DFT results

formula & symmetry & theory & result \\
\hline
ScV$_3$O$_6$ & R3, No. 146 & MACE-MPA-0 (machine-learned potential) & polycrystalline shear wave velocity 3.927 km s⁻¹; Debye temperature from elastic constants 590.5 K \\
InMnGaF$_6$ & P312, No. 149 & PET-OMat-S (machine-learned potential) & lowest Γ-point phonon frequency excluding acoustic modes (imaginary reported as negative) 54.27 cm⁻¹ \\